Computed values

* Al2SeSCl2 in Pm, +1.2% uniaxial strain along [010]: G0W0+BSE binding energy of the first direct exciton 0.552 eV, reflectance at 589 nm 10.99 %, n at 589 nm 1.992
* Ru<sub>2</sub>PdNi<sub>3</sub>GeSi<sub>2</sub> in Ama2, #40: PBEsol E<sub>f</sub> -0.49 eV/atom